Calculated properties

1. ZnTe (F-43m), F on Te's site, charge +1, F relaxed off the site: GGA-PBEsol distance r(F–Zn) to the 2 nearest Zn atoms adjacent to F or to its site before relaxation 2.01 angstrom, F–Zn stretching force constant for the 2 nearest Zn atoms among the neighbors of F and of its initial site 3.5 eV/Å², F–Zn distance for the 3rd nearest Zn atom among the neighbors of F and of its initial site 3.78 angstrom, stretching constant k(F–Zn) for the 3rd nearest Zn among atoms neighboring F or its starting site -0.2 eV/Å², interatomic distance between F and the 4th nearest of the zinc atoms neighboring it or its starting position 3.79 angstrom, longitudinal spring constant between fluorine and its 4th nearest zinc atom among the neighbors of its relaxed and initial positions -0.2 eV/Å²